α-quartz SiO2(0001) with 9.7 geminal silanols per nm², etch step (*O)2SiF(OH) + HF(g) + HF(g) → (*O)SiF2(OH) + *OH + HF(g) (HF breaking the Si-O back bond, with a second HF as the proton's relay), 1.44 nm² cell; rev-vdW-DF2//r²SCAN+rVV10 (remark: r2SCAN+rVV10 missed its lab check on barriers; a higher saddle may lie on the way; the saddle may be that of another motion); activation barrier (from the adsorbed state): 1.67 eV; transition-state energy (relative to the separated reactants): 0.57 eV; reverse barrier (from the adsorbed products): 1.07 eV; overall barrier (largest rise from any state to a later one, desorption included): 1.73 eV
otherwise clean Si(001)-2×1 with in-plane strain ε∥ = −3.0%, reaction PH2* → PH* + H* (decomposition of an adsorbed fragment; the group's H moves to a surface Si atom that is two bonds from its site, and its P atom bonds to a surface Si atom that is two bonds from its site) at the two atoms of one dimer (Si-PH2 and Si-H), 2.22 nm² cell; r²SCAN+rVV10 (remark: this method missed its lab check on barriers; a bare dimer is flat rather than buckled in some state); activation barrier: 0.86 eV; reverse barrier: 1.27 eV